First-principles data

compound & symmetry & system & method & remark & calculated band gap [eV] & lab value \\
\hline
hexagonal LaZnPb & No. 186 & - & GGA-PBEsol & - & 0.00 & - \\
tetragonal Zn5In2S8 & No. 119 & -0.8% uniaxial strain along [110] & HSE06 & - & 2.67 & unstrained Zn5In2S8 (hexagonal): band gap 2.84 eV \\
ZnS2C2Se6F6 & R-3 & - & HSE06+D3(BJ) & - & 0.45 & - \\
rhombohedral TaSeS & No. 166 & - & HSE06+D3(BJ) & - & 0.00 & TaSeS (phase not stated): band gap 0 eV (a metal, no gap) \\
tetragonal Cs2ScI5 & No. 123 & +1.5% uniaxial strain along [001] & MS-PBEl & - & 2.45 & - \\
tetragonal MgAl2Se2S2 & No. 81 & - & r²SCAN & - & 3.51 & - \\
KMnBiCl6 & P312 & spins alternating (10-11) planes & r²SCAN & - & 3.60 & - \\
trigonal Hg3Zn3Se4Te2 & No. 156 & -1.5% uniaxial strain along [0001] & HSE06 & - & 0.60 & - \\
rhombohedral K2TaBiSe6 & No. 146 & - & LDA & - & 0.00 & - \\
CrSCl & Pmmn & +1% biaxial strain in the (001) plane, other dimensions held & LDA & doubtful: the gap is so narrow that the bands may be crossed or inverted & 0.09 & - \\
tetragonal TaMo7 & No. 123 & -0.8% uniaxial strain along [110] & MS-PBEl & - & 0.00 & - \\
tetragonal MgY2Se4 & No. 82 & on the lattice of MgIn2Se4 & HSE06 & - & 3.14 & - \\